First-principles data

| compound | symmetry | system | method | remark | result |
|---|---|---|---|---|---|
| amorphous indium gallium oxide with an atomic In:Ga ratio of 1:1 | - | In atom (bonded to 5 O; 2.46 Å from the defect) at an O vacancy (charge 0; the missing O was bonded to 3 In and 1 Ga; nearest metals Ga at 1.5 Å, In at 2.0 Å, In at 2.4 Å, In at 2.5 Å and Ga at 3.5 Å) | HSE06 on r2SCAN geometries | such values missed their lab check, which had only other elements; a learned potential made the glass | indium-115 quadrupolar coupling C_Q -341 MHz |
| non-crystalline HfO$_{2}$ layer over a non-crystalline In$_{3}$GaZn$_{2}$O$_{8}$ underlayer | - | Hf atom (bonded to 7 O at 2.05 to 2.63 Å; 3.5 Å from the defect's centre; 2.4 Å into the amorphous HfO2 from the interface) at an O vacancy (charge +2; 0.4 Å into the amorphous HfO2 from the interface) in a stack | r2SCAN ΔSCF on HSE06 geometries | atoms' shifts narrowly missed their lab check; one small model of the interface; includes a wider rearrangement of the stack; atoms move off their sites; the frozen core made Hf's shifts 21% too large in test molecules | Hf 4f core-level shift relative to the same atom in the defect-free structure 0.46 eV |
| amorphous InGaZnO4 | - | reaction In-O + NH3 → In-NH2 + H-O of one molecule with one In-O bond, at one 2.09 Å bond picked for a low transition state, with the attacked In bonded to 5 O, and the leaving O to 1 Zn and 2 In at angles of 93° and 132° to the bond | transition-state theory on r2SCAN+rVV10 | not checked against measurements; a learned potential made the glass; other bonds change too; rough, as the saddle's unstable mode wasn't resolved; a higher saddle may lie on the way; no tunnelling or back reaction | log₁₀(k$_{0}$/s⁻¹) at 25 °C, with the zero-point term absorbed into the prefactor k$_{0}$ 14.7; log₁₀(k$_{0}$/s⁻¹) at 400 °C, with the zero-point term absorbed into the prefactor k$_{0}$ 13.6; log₁₀(k$_{0}$/s⁻¹) at 900 °C, with the zero-point term absorbed into the prefactor k$_{0}$ 13.2 |
| 4H-silicon carbide | - | scandium–beryllium defect pair (ScSi–BeSi), 4H polytype, charge 0, spin 1/2, on the quasi-cubic site of Si and the quasi-cubic site of Si, about C1 symmetry, nucleus: Be with 4 C at 1.76 to 1.91 Å, part of the defect, 1.91 Å from the atom with the most spin | PBEsol on HSE06 geometries | - | isotropic ⁹Be HFCC a$_{iso}$ -0.70 MHz; ⁹Be dipolar HFC constant A$_{dip}$ (A∥ = A$_{iso}$ + 2A_dip) -1.44 MHz; Voronoi spin population of the atom 0.100 electrons |
| zinc-blende gallium arsenide | - | antimony at the gallium position (SbGa), net spin 1 μB at charge +1 and 0 μB at charge 0 | DFT-HSE06 | such barriers missed their lab check, and real ones can be far lower | classical barrier to electron trapping by the defect in charge state +1, from configuration-coordinate curves 0.03 eV; Marcus barrier for electron capture in charge state +1 0.01 eV; classical hole-capture energy barrier from the crossing of the configuration-coordinate curves, initial charge 0 1.19 eV; activation barrier for capture of a hole at charge 0, Marcus model 1.39 eV |
| amorphous indium gallium oxide with an atomic In:Ga ratio of 1:2 | - | Ga atom (bonded to 4 O at 1.80 to 1.87 Å), defect-free, quenched sample 7 | r2SCAN with semicore states | such values missed their lab check; a learned potential made the glass; the sign means little, as η is near 1 | ⁷¹Ga quadrupole coupling C_Q (eQV_zz/h) 13.0 MHz |
| bare Ag(111) | - | ordered monolayer of the alkyne C10H18 (R-C≡CH → RCC* + ½ H2, R = octyl), 4.63 molecules per nm², 1 per cell | r2SCAN+rVV10 on rev-vdW-DF2 geometries | this kind of calculation missed its lab check; such changes were mostly too negative | overlayer-induced change in work function ΔW -1.59 eV |
| the gas-phase protolysis SiH3F + H2 → SiH4 + HF | - | - | transition-state theory with Eckart tunneling on PBE0-D3(BJ)//ωB97X-D3(BJ) | the same calculation in ωB97M-V missed its lab check on rates | log10 rate constant (cm3 molecule-1 s-1, 100 °C, high-P limit) -42.9; log10 rate constant (cm3 molecule-1 s-1, 200 °C, high-P limit) -36.3; log10 rate constant (cm3 molecule-1 s-1, 300 °C, high-P limit) -31.9; log10 rate constant (cm3 molecule-1 s-1, 400 °C, high-P limit) -28.9 |
| α-quartz germanium dioxide | - | hafnium at the germanium position (HfGe), net spin 1 μB at charge +1 and 0 μB at charge 0 | DD-r2SCAN | the carrier changes its orbital on the way; such barriers missed their lab check, and real ones can be far lower | activation barrier for capture of a hole at charge 0, Marcus model 0.00 eV |
| HCOOH adsorbed on Ru(0001) precovered with 1.3 cod per nm² | - | 1.59 nm² cell, cod: 1,5-cyclooctadiene | rev-vdW-DF2 | this method missed its lab check on clean surfaces; the clean surface's cell may differ in width | weakening of adsorption relative to the clean surface (positive if weaker) 0.12 eV |
| inward N diffusion step at the IrAl(110) surface terminated by Al and Ir | - | the most weakly bound atom of an adsorbed layer of 5.9 N atoms/nm² (3 per cell), with the others left on the surface, from its most stable site on the surface to that up to 2.15 Å deep | RPBE + harmonic transition-state theory on rescaled rev-vdW-DF2 geometries and vibrations | not checked against measurements; the layer reconstructs the surface, and other reconstructions may be lower; metastable, as a structure with two adatoms bonded lies lower; a lower route may have been missed; the saddle leads to a state with another adatom moved | decimal logarithm of the rate constant k in reciprocal seconds at 200 °C -5.2; decimal logarithm of the rate constant k in reciprocal seconds at 300 °C -2.0; decimal logarithm of the rate constant k in reciprocal seconds at 400 °C 0.2 |
| a bilayer of ZrSSe (Se-Zr-S from the bottom) on ZrSe2 in AbC AbC stacking | - | sites lettered from the bottom, anions in capitals, strained to a common lattice | DFT (LDA) | not checked against measurements; rough, as the gap is nearly or fully closed | van der Waals gap (distance between facing atomic planes) 2.792 Å; electrostatic potential of the top vacuum region relative to the bottom one 71.9 mV; in-plane rigid-layer mode frequency 22.4 cm-1; layer-breathing mode (LBM) frequency for rigid layers 41.1 cm-1 |
| MgZnSe2 | P-4m2 | Si on Zn's site, an ordered alloy | r2SCAN+rVV10 | - | closest silicon–selenium distance, charge state +2 2.30 Å; distance of the Si atom from the lattice site, charge +2 0.01 Å; closest silicon–selenium distance, charge state 0 2.40 Å; distance of the Si atom from the lattice site, charge 0 1.59 Å |
| α-quartz SiO$_{2}$(10$\bar{1}$0) surface with 7.6 vicinal Si-OH groups per nm² | - | etch step (*O)3SiF + H2O(g) → (*O)2SiF(OH) + *OH (H2O breaking the Si-O back bond), 1.31 nm² cell | HSE06-D3(BJ)//r2SCAN+rVV10 | not checked against measurements | binding energy of the reactant to the surface (negative if bound) -0.77 eV; E(product) − E(separated reactants) -0.22 eV; reaction energy at the most favourable site found (product relative to separated reactants) -0.37 eV |
| zirconium nitride | Fm$\bar{3}$m | S bound to the Zr vacancy | RPBE on rescaled r2SCAN geometries | not checked against measurements; the lowest interstitial has a host atom off its site, which may take a high barrier to reach; in the undisturbed crystal it would dissolve less, bind to vacancies much more strongly and perhaps move faster; the small cell strains the interstitial, raising its energy | base-10 logarithm of the number of vacancies per host atom needed to bind half of the sulfur atoms at 100 °C -22.9; base-10 logarithm of the number of vacancies per host atom needed to bind half of the sulfur atoms at 400 °C -12.8; base-10 logarithm of the number of vacancies per host atom needed to bind half of the sulfur atoms at 800 °C -8.1 |
| clean Ir(111) | - | band of the antisymmetric C-H stretch of CH2 bonded to two Ir (one mode per cell) at the reacting site after the step Me* → CH2* + H* (earlier: Me is adsorbed alone), 1.0 nm² cell | r2SCAN+rVV10 | such values missed their lab check in r2SCAN+rVV10; other bonds also changed, which the equation doesn't show; the product may have lower forms | vibrational frequency in the harmonic approximation 3062 cm-1; anharmonic wavenumber estimated from a Morse potential 2925 cm-1; harmonic frequency ω of the deuterated analog (D for H) 2272 cm-1 |
| molybdenum monocarbide | P$\bar{6}$m2 | Mn impurity, rich limits set by the pure elements or spontaneous vacancies, ignoring other compounds | optB86b-vdW on r2SCAN geometries | not checked against measurements | equilibrium activation energy for diffusion by the interstitial mechanism, relative to its most stable site (Mo-rich limit) 6.21 eV; equilibrium activation energy for diffusion by the interstitial mechanism, relative to its most stable site (C-rich limit) 6.66 eV |
| amorphous In-Ga-Zn oxide (In:Ga:Zn = 3:1:2) | - | In atom (neighbours O at 2.06, 2.06, 2.11, 2.22 and 2.25 Å; nearest metal Zn at 3.11 Å; 2.53 Å from the defect) at interstitial H (charge +1; as a hydroxyl; nearest metals Zn at 2.5 Å, In at 2.5 Å, In at 2.8 Å, In at 2.9 Å and Ga at 2.9 Å) | DFT-r2SCAN | not checked against measurements; a learned potential made the glass; without the cell's charged background, about 0.2 eV higher per unit of positive charge; with the core hole its sign may differ | In 1s BE shift (initial state only) vs. mean In BE of the defect-free film 0.61 eV; In 1s BE shift (initial state only, same atom, defective minus pristine) 0.21 eV |
| V_Al defect in the interface region of Al$_{2}$O$_{3}$ on Al$_{0.25}$Ga$_{0.75}$N(0001) | - | 6.0 Å into the Al0.25Ga0.75N from interface 1, the Ga face, (0001), of Al0.25Ga0.75N against Al2O3, at a site bonded to 4 N | HISS | one site in one model; the same calculation in HSE06 missed its lab check | ε(0/-1) − E$_{VBM}$, Al$_{0.25}$Ga$_{0.75}$N 1.84 eV; ε(-1/-2) − E$_{VBM}$, Al$_{0.25}$Ga$_{0.75}$N 2.51 eV; ε(-2/-3) − E$_{VBM}$, Al$_{0.25}$Ga$_{0.75}$N 2.96 eV |
| beta-Ga2O3 | C2/m | vanadium (V, which isn't a vacancy) on Ga's site, charge +1, spin 1/2, on the Ga site with 6 O at a mean 2.00 Å, about Cs symmetry | r2SCAN on HSE06 geometries | - | summed spin population Σρ(Ga) 0.03 electrons; summed spin population Σρ(O) -0.02 electrons; summed spin population Σρ(V) 0.99 electrons |
| hexagonal boron nitride | - | beryllium–beryllium defect pair (BeB–BeB), at the measured lattice, charge +1, spin 3/2, about C1 symmetry, nucleus: Be with 3 N at 1.54 to 1.58 Å, part of the defect, 1.58 Å from the atom with the most spin | PBEsol on HSE06 geometries | - | isotropic ⁹Be HFCC a$_{iso}$ 1.32 MHz; ⁹Be dipolar HFC constant A$_{dip}$ (A∥ = A$_{iso}$ + 2A_dip) -0.57 MHz; beryllium-9 nuclear quadrupole coupling constant (NQCC) 2.30 MHz; Voronoi spin population of the atom 0.021 electrons |
| amorphous gallium zinc oxide with an atomic Ga:Zn ratio of 1:2 | - | O atom (bonded to 1 Ga and 2 Zn; 3.44 Å from the defect) at interstitial H (charge +1; as a hydroxyl; nearest metals Ga at 2.4 Å, Zn at 2.4 Å, Zn at 2.5 Å, Zn at 2.9 Å and Zn at 3.0 Å) | DFT-r2SCAN | not checked against measurements; a learned potential made the glass; includes a lasting rearrangement of the glass; without the cell's charged background, about 0.2 eV higher per unit of positive charge; with the core hole its sign may differ | O 1s BE shift (initial state only) vs. mean O BE of the defect-free film -0.27 eV; O 1s BE shift (initial state only, same atom, defective minus pristine) 0.10 eV |
| Al/W co-substituted Pca2₁ Hf$_{0.5}$Zr$_{0.5}$O$_{2}$ (Al on 6.25% of cation sites, W on 3.12% of cation sites) | - | stress-free, one quasi-random Zr15Hf14Al2WO64 cell, uniform polarization reversal through the tetragonal structure | DFT-r2SCAN | the same calculation in r2SCAN+rVV10 missed its lab check; the tetragonal structure is distorted; real films switch at far lower fields | intrinsic coercive field from the maximum slope of the switching path, forward 8.5 MV/cm; E$_{c}$ (intrinsic, max. path slope, backward) 7.2 MV/cm |
| bare wurtzite ZnO(10-10) | - | reaction H2 → H* + H* (dissociative adsorption), 1.34 nm² cell | rev-vdW-DF2//r2SCAN+rVV10 | r2SCAN+rVV10 missed its lab check on barriers; a product with both H on O may be much lower | activation energy of the backward reaction 0.37 eV |
| clean Ta(110) | - | reaction Mo(CO)6 → Mo(CO)5* + CO* (dissociative adsorption), 1.23 nm² cell | r2SCAN+rVV10 | the saddle covers only a later part of the step; the saddle may be that of another motion | ΔZPE‡ (transition state minus adsorbed state) 0.02 eV; ZPE(TS) − ZPE(separated reactants) -0.08 eV |
| monoclinic zirconia | - | germanium–germanium defect pair (GeZr–GeZr), charge +1, spin 1/2, about Ci symmetry, nucleus: Zr with 7 O at 2.04 to 2.29 Å, 4.81 Å from the atom with the most spin, mean of 2 alike | DFT-HSE06 | - | C$_{Q}$(⁹¹Zr) 33.1 MHz; nuclear quadrupole coupling asymmetry η 0.40; Voronoi spin population of the atom 0.000 electrons |
| amorphous indium zinc oxide with an atomic In:Zn ratio of 5:1 | - | O atom (bonded to 3 In and 1 Zn at 2.07 to 2.20 Å), defect-free, quenched sample 3 | LAK on r2SCAN geometries | such values missed their lab check; a learned potential made the glass | C_Q (e²qQ/h) of ¹⁷O 2.50 MHz |
| otherwise hydrogen-covered germanium (001)-(2×1) surface | - | reaction C2H5* → H* + C2H4(g) (β-hydride elimination; the group's β H atom goes to the Ge atom that bore the alkyl) at the two atoms of one dimer (Ge-C2H5 and Ge-H), 2.56 nm² cell | HSE06-D3(BJ)//r2SCAN+rVV10 | not checked against measurements; a lower path may exist; other bonds change too | reaction barrier 3.49 eV; reverse activation energy from the adsorbed products 0.86 eV |
| ordinary Si-Si bond with one extra S, near the interface of Si$_{4}$O$_{5}$N$_{2}$ with Si(001) | - | 1.0 Å into the Si from interface 1 | DFT-r2SCAN | one site in one model; not checked against measurements | passivation reaction energy (negative if exothermic) exchanging atoms with orthorhombic S8 (Fermi level at mid-gap of Si) -0.79 eV; passivation energy E$_{pass}$ (H$_{2}$S in, H$_{2}$ out, negative = exothermic) at midgap Fermi level of Si -0.51 eV |
| O vacancy with added H near the amorphous ZrO$_{2}$/amorphous Al$_{2}$O$_{3}$ interface | - | 0.1 Å into the amorphous Al2O3 from interface 1 | HISS | one site in one model; the defect moves or rebonds away from this site; a lower structure may be missing; the passivant doesn't stay bonded at the defect; includes a wider rearrangement of the stack; not checked against measurements | H binding energy with E$_{F}$ at the valence band edge of a-ZrO$_{2}$ (free-atom reference, positive = bound) 5.71 eV; energy required to remove the H atom to a free atom, with the Fermi level at midgap of amorphous ZrO$_{2}$ 2.79 eV |
| CdI$_{2}$-type ZnBr$_{2}$ on SnSe$_{2}$ in antiparallel AbC AcB stacking | - | sites lettered from the bottom, anions in capitals, strained to a common lattice | r2SCAN+rVV10 | not checked against measurements; rough, as the fitted sliding curve is poor | in-plane rigid-layer mode frequency 13.7 cm-1 |
| cyclo[C(CH$_{3}$)(SiCl$_{3}$)CHCHCHCH]* on Sc/Si-terminated ScSi (010) (cell axes c < a < b) | - | - | rev-vdW-DF2 | this method missed its lab check on binding energies; some starts fell apart, so it may be short-lived | harmonic ΔG$_{ads}$ at 200 °C, 10 Pa -0.08 eV; harmonic ΔG$_{ads}$ at 300 °C, 10 Pa 0.21 eV; harmonic ΔG$_{ads}$ at 400 °C, 10 Pa 0.50 eV |